First-principles data

orthorhombic SBr₃Cl (Pmn2₁); r2SCAN+rVV10; 3p orbital population per S atom (occupied states): 3.6; 4p orbital population per Br atom (occupied states): 5.1; occupied Br 4p band center relative to the valence band maximum: -1.88 eV; 3p orbital population per Cl atom (occupied states): 5.0; occupied Cl 3p band center relative to the valence band maximum: -3.29 eV
rhombohedral BiAuSe₂ (R3̄m); r2SCAN shifted to the HSE06 gap with spin–orbit coupling; calculated absorption edge offset above Eg: 0.64 eV; direct optical absorption onset E_onset at 10 μm⁻¹: 1.80 eV; absorption coefficient at 589 nm from direct transitions: 21 per μm; ideal solar cell efficiency for a 0.5 μm thick absorber with direct absorption only: 12.7 %
rhombohedral Hf₃Co₇Ni₂ (R3̄m); r2SCAN; nearest-neighbour Co–Co distance: 2.35 Å; minimum cobalt–nickel bond distance d_min: 2.42 Å; minimum hafnium–cobalt bond distance d_min: 2.72 Å; minimum hafnium–nickel bond distance d_min: 2.72 Å
monoclinic InAlCrF₆ (C2); r2SCAN+U; Vzz(In): 3.25 ×10²¹ V/m²; In quadrupolar asymmetry parameter ηQ: 0.74; abs(CQ) for In: 60.7 MHz; highest In NQR frequency: 9.65 MHz; Vzz(Al): 0.60 ×10²¹ V/m²; Al quadrupolar asymmetry parameter ηQ: 0.35